Simulation summary

AuAg4Al in Cmmm, orthorhombic, neutral gold-on-aluminum antisite (Au_Al), 36-atom cell by GGA-PBEsol => mean density of states in a window of roughly ±0.4 eV centred on EF 0.288 states/eV per atom
HfTi2B4 in Immm, Zr substituting for Ti, 1 in 10 by PET-OMat-S (machine-learned potential) => ΔE_sub 0.58 eV
YInSe2 in R-3m, rhombohedral by GGA-PBEsol => bulk modulus B0 43 GPa
W3ReSe8 in Pmm2, orthorhombic by rev-vdW-DF2 (remark: doubtful: the average over energy may be far from the value at the Fermi level itself, and can even change the other way) => mean density of states in a window of roughly ±0.4 eV centred on EF 0.214 states/eV per atom
MAX-phase Ta2GaC, substitutional arsenic on the gallium site (As_Ga), 1 in 8 by r2SCAN meta-GGA => a-axis length 3.134 Å, c 13.32 Å, average of the 12 shortest interatomic distances from the doping site 2.941 Å, relative variation of the volume per atom -0.021 %
MnIr5 in Cmmm, (010) surface, 5.7 Å film by GGA-PBEsol => surface energy σ 3.12 J/m^2
(010) CaRh2B2 surface in Fddd, orthorhombic, 6.9 Å film by GGA-PBEsol => surface energy σ 1.94 J/m^2
ZnCd5S5Se in P2, monoclinic by GGA-PBEsol => effective mass of electrons 0.11 m0
CaScSe2 in P4/mmm, tetragonal by GGA-PBEsol => mean density of states in a window of roughly ±0.4 eV centred on EF 0.414 states/eV per atom
(110) BaCa3Ge2 surface in Pmc21, orthorhombic, 8.6 Å film by rev-vdW-DF2 (remark: doubtful: the gap is so narrow that the bands may be crossed or inverted) => calculated band gap 0.10 eV
(001) Sc5TiIn6 surface in Immm, orthorhombic, 19.9 Å film by HISS (remark: doubtful: it includes the strain energy of another functional's geometry) => surface energy σ 1.10 J/m^2
Hf6ReW2Pt3 in Cmmm by HSEsol => mean density of states in a window of roughly ±0.4 eV centred on EF 0.458 states/eV per atom, formation energy referenced to the P4/mmm phases of Hf2RePt and Hf2WPt 4.077 meV atom⁻¹